At the HSE06 level, tetragonal Ni5GaSb (No. 123) shows a calculated band gap Eg of 0.00 eV.